First-principles data

Within r²SCAN with HSE06 band edges, S on O's site in TeSeO4 (Cc) (site 4a at 0.5 0.25 0.82) (remark: further charges may be stable) is found to have a full width at half maximum of the emission band at 300 K for hole capture at charge -2 of 0.57 eV.
Within r²SCAN+rVV10 with HSE06 band edges, a vacancy on the sodium sublattice in KNaTe (#62) (remark: further charges may be stable) is found to have a spectral width of the emission at T = 300 K (e⁻ capture, initial q = 0) of 0.35 eV.
Within r²SCAN with HSE06 band edges, silicon replacing phosphorus in P$_{14}$Sr$_3$ (#14) (Wyckoff position 4e at (0.38, 0.71, 0.73)) (remark: further charges may be stable) is found to have a spectral width of the emission at T = 300 K (e⁻ capture, initial q = 0) of 0.42 eV.
Within r²SCAN with HSE06 band edges, lithium replacing zinc in orthorhombic N$_2$SiZn (remark: further charges may be stable) is found to have a spectral width of the emission at T = 300 K (e⁻ capture, initial q = 0) of 0.59 eV.
Within r²SCAN with HSE06 band edges, a bismuth-on-niobium antisite in orthorhombic Bi$_2$Nb$_2$O$_9$Sr is found to have a full width at half maximum of the emission band at 300 K for hole capture at charge -2 of 0.58 eV.
Within r²SCAN with HSE06 band edges, a vacancy on the carbon sublattice in CSi (#156) (on the 1c lattice site with fractional coordinates 2/3, 1/3, 0.95) is found to have a full width at half maximum of the emission band at 300 K for hole capture at charge +1 of 0.50 eV.
Within r²SCAN with HSE06 band edges, fluorine replacing oxygen in Ba$_3$O$_{18}$P$_4$V$_2$ (#2) (lattice site 2i, frac. coords [0.27, 0.69, 0.98]) (remark: further charges may be stable) is found to have a full width at half maximum of the emission band at 300 K for hole capture at charge 0 of 0.68 eV.
Within r²SCAN with HSE06 band edges, zirconium replacing thulium in O$_2$RbTm (#166) (remark: further charges may be stable) is found to have a full width at half maximum of the emission band at 300 K for hole capture at charge 0 of 0.63 eV.